* Ag5Zn3 (P4/mmm): r²SCAN ⟨q_Bader⟩(Ag) -0.17 e, ⟨q_Bader⟩(Zn) 0.29 e
* Co2Pd (I4/mmm): r²SCAN average Bader volume of Co 11.0 Å^3, average Bader volume of Pd 15.0 Å^3
* ZrTaFeRu (P4mm): r²SCAN magnetic moment per atom 0.26 Bohr magnetons per atom
* Ni4Pt4Cu (I4/mmm): r²SCAN average Bader volume of Ni 10.5 Å^3, average Bader volume of Pt 16.4 Å^3, average Bader volume of Cu 10.2 Å^3
* Gd2CoGa8 (P4/mmm): r²SCAN Co–Ga nearest-neighbor distance 2.46 Å, dNN(Ga–Ga) 2.54 Å, Gd–Ga nearest-neighbor distance 2.98 Å
* Mg2RhGe (R3m): r²SCAN ρλ product along the least favorable axis 207 ×10⁻¹⁶ Ω m²
* LaAg2In2 (I4/mmm): r²SCAN DOS at the Fermi level 0.55 per eV per atom
* CaPbMnSe3 (Cmcm): r2SCAN+rVV10 average Bader volume of Ca 13.6 Å^3, average Bader volume of Pb 25.9 Å^3, average Bader volume of Mn 13.9 Å^3, average Bader volume of Se 34.1 Å^3
* Cu2GeTe2Se (Cmc21): r2SCAN+rVV10 DOS(EF) (with SOC) 0.08 per eV per atom
* Sr3Mg2Au4 (C2/m): r²SCAN 5d orbital population per Au atom (occupied states) 9.9, gold 5d band centre (filled states only, Fermi level at zero) -4.80 eV
* Sr2DyBiO6 (R-3): r²SCAN Bi–O nearest-neighbor distance 2.10 Å, Dy–O nearest-neighbor distance 2.23 Å, Sr–O nearest-neighbor distance 2.51 Å
* SrCaAl2 (Cmcm): r²SCAN ΔEf -0.22 eV atom⁻¹
* Na3PuSb2Te6 (C2/m): HSE06 calculated bandgap energy 1.74 eV
* Ni5SbSe2 (I4/mmm): r2SCAN+rVV10 energy width ΔE of the hyperbolic window 0.00 eV, average interband dielectric loss factor ε″ over the 800–2500 nm band 28
* AgZnAl6 (Amm2): r²SCAN imaginary dielectric function ε2 (interband only) at 3 eV 9.8, imaginary dielectric function ε2 (interband only) at 5 eV 2.0
* Nb3Ni6Al2 (Im-3m): r²SCAN Ni quadrupolar coupling constant CQ (absolute value) 7.46 MHz, position of the highest-frequency peak in the nickel NQR spectrum 3.81 MHz, EFG tensor eigenvalue Vzz for Al 1.63 ×10²¹ V/m², EFG asymmetry parameter η at the Al site 0.00, Al quadrupolar coupling constant CQ (absolute value) 5.79 MHz, position of the highest-frequency peak in the aluminum NQR spectrum 1.74 MHz
* Zr2Fe3Cu (P63/mmc): r²SCAN R(450 nm) 61 %, R(550 nm) 59 %, R(633 nm) 60 %, R(650 nm) 62 %
* V3W2Mo3 (Immm): r²SCAN EFG tensor eigenvalue Vzz for W 4.58 ×10²¹ V/m², EFG asymmetry parameter η at the W site 0.44
* Ba2SrWO6 (P21/c): r²SCAN elastic stiffness constant C11 174 GPa, elastic stiffness constant C12 108 GPa, elastic stiffness constant C13 83.2 GPa, elastic stiffness constant C22 166 GPa, elastic stiffness constant C23 53.9 GPa, elastic stiffness constant C33 193 GPa
* Y3Ir3Zn (Cmcm): r²SCAN imaginary dielectric function ε2 (interband only) at 3 eV 13, imaginary dielectric function ε2 (interband only) at 5 eV 7.7
* Ba3SrBiO6 (R-3): r²SCAN modulus of rigidity (G) 36.6 GPa, E 95.0 GPa, Poisson's ratio ν 0.30, theoretical density 6.56 g/cm³, B 77.4 GPa, A^U 0.37
* Cd4GeSe6 (Cc): r2SCAN+rVV10 conduction-band density-of-states effective mass 0.17 m_e, 300 K effective density of conduction-band states NC 1.8e+18 cm^-3, energy offset of the second conduction band from the first 0.63 eV, effective mass of holes 1.0 m_e, mh* (DOS) 1.1 m_e, hole effective density of states (Nv) at 300 K 3e+19 cm^-3
* YBi3O4Cl4 (Pmm2): r2SCAN+rVV10 ΔEf -2.01 eV atom⁻¹
* C12H11NO3 (Pc): r2SCAN+rVV10 a-axis hole effective mass 2.0 m_e, m*h,b 7.3 m_e